Computed values

According to GGA-PBEsol, a 2D sheet of TiVS<sub>4</sub> has a work function of 5.61 eV.